Simulation summary

r2SCAN predicts that orthorhombic ZnSc3C [Cmcm, no. 63] has an elastic Debye temperature of 423.4 K. PBEsol predicts that orthorhombic IrBa2O3 [Immm, no. 71] has an elastic Debye temperature of 324.0 K. r2SCAN predicts that MgGaAlSe2STe [P1] has an elastic Debye temperature of 254.7 K. PBEsol predicts that monoclinic Zn3AuIr2 [P2/m, no. 10] (remark: doubtful: it relaxed to a cell whose proportions differ from the given one's by over 8%) has an elastic Debye temperature of 310.1 K. r2SCAN predicts that monoclinic AlAu6Y [C2/m, no. 12] has an elastic Debye temperature of 159.4 K. PBEsol gives Pd4BiAs3 [Imm2] an elastic Debye temperature of 229.7 K. MACE-MPA-0+D3(BJ) (machine-learned potential) predicts that monoclinic Al2NP [Cm, no. 8] has an elastic Debye temperature of 612.0 K. r2SCAN predicts that tetragonal In4IrSc5 [P4/mmm, no. 123] has an elastic Debye temperature of 309.9 K.